First-principles data

Crystal; Space group; System; Method; Remark; Result
(101)-oriented L10 PdZn surface; -; 17.7-Å-thick slab; DFT-PBE; doubtful; electronic DOS in a window of about ±0.2 eV centered on the Fermi energy 0.276 states/eV per atom
cobalt metal (Co); Fm-3m, No. 225; (111) facet, 14.0-Å-thick slab; DFT-PBEsol; -; "electronic DOS in a window of about ±0.2 eV centered on the Fermi energy 1.075 states/eV per atom; near-EF spin polarization -70.46 %; maximum site-projected spin moment 1.759 Bohr magnetons"